formula, space group, system, method, atomic volume [Å^3/atom]
zinc-blende magnesium selenide, "F-43m, cubic", +1.5% isotropic strain within the (111) plane, PBEsol+D3(BJ), 25.7
tetragonal Ba2Sb, "I4/mmm, tetragonal", -, PET-MAD-S 1.6 (machine-learned potential), 42.8